Simulation summary

formula; case; theory; remark; E_form [eV/atom]
MnP-type PdGe; -; DFT-PBE; doubtful: it includes the strain energy of another functional's geometry; -0.43
InS; 2D form; PBE+D3(BJ); -; -0.54